Calculated properties

r²SCAN run on powellite (CaMoO4) finished: c-axis length = 11.379 angstrom; vs experiment: a = 5.226, c = 11.43 Å (scheelite, 298 K, X-ray diffraction)
HSE06+D3 run on tetragonal TiBe12 finished: polycrystalline shear modulus G = 168 GPa, polycrystalline elastic modulus E = 362 GPa, Poisson's ratio of a randomly oriented polycrystal = 0.0783, second-order elastic constant C11 = 422 GPa, second-order elastic constant C12 = -9.6 GPa, second-order elastic constant C13 = 24.0 GPa; vs experiment: shear modulus = 128 GPa (D2b), Young's modulus = 282 GPa (D2b), Poisson's ratio = 0.099 (D2b)
PBE0 run on cubic USi3 in Pm-3m, cubic finished: formation energy per atom = -0.4 eV atom⁻¹; vs experiment: formation enthalpy = -31.2 kcal/mol (298 K)
HSE run on wolframite-type MnMoO4 finished: length of lattice vector a = 4.809 angstrom, lattice parameter b = 5.796 angstrom, c-axis length = 4.931 angstrom, interaxial angle β = 90.64 deg